Calculated properties

1. HfZr₃O [R3̄m, rhombohedral], S incorporated on the O sublattice (S_O), 1 in 7: HSE12 average DOS within approximately ±0.4 eV of the Fermi level 0.463 states/eV per atom